{"formula": "gaseous TiCl3(OMe)", "case": "name: trichloro(methoxo)titanium", "xc": "ωB97M-V//ωB97X-D3(BJ)", "energy change on structural relaxation of the cation after vertical ionization [eV]": -0.58, "energy change of the anion on relaxation from the neutral geometry [eV]": -0.73}